First-principles data

With LDA, we obtain for orthorhombic NbAsSe in Immm a density of states within about 0.4 eV of the Fermi level of 0.652 states/eV per atom.